Simulation summary

TASK on r2SCAN geometries predicts that Fd-3m Ge_(1−x)Ga_x with x = 1.56% (6.8×10²⁰ substitutional Ga atoms per cm³) (periodic dopants in the neutral charge state, undoped r2SCAN lattice vectors, spin-orbit effects omitted, bottom of the conduction band taken at L) (remark: not checked against measurements) has an Ω_cell × rms hole–dopant matrix element M_kk′ for k and k′ 0.55 Å⁻¹ apart at 0.38 eV from the band edge of 53 eV Å³.

TASK on r2SCAN geometries predicts that SiGe (F-43m) with Al replacing 3.7% of the Si atoms (8.7×10²⁰ cm⁻³) (chemically ordered alloy, periodic neutral impurities, r2SCAN lattice of the undoped host, spin-orbit coupling neglected) (remark: not checked against measurements) has an Ω_cell × rms hole–dopant matrix element M_kk′ for k and k′ 0.65 Å⁻¹ apart at 0.43 eV from the band edge of 43 eV Å³.